Computed values

compound; space group; theory; result
RhPtGe2; P21/m; r²SCAN; elastic constant (C46) -3.9 GPa
cubic Zn3Nb3C; Fd-3m, #227; r²SCAN; "shear modulus 115 GPa; Young's modulus 284 GPa; Poisson ratio 0.23; density 8.04 g/cm³; hydrostatic bulk modulus 175 GPa; universal anisotropy index 0.05"